HfTaPdSb3 (space group I212121) / HSE06 hybrid DFT (remark: doubtful) / enthalpy of mixing ΔH_mix from the P4̄m2 end members Ta₂PdSb₃ and Hf₂PdSb₃ 11.34 meV atom⁻¹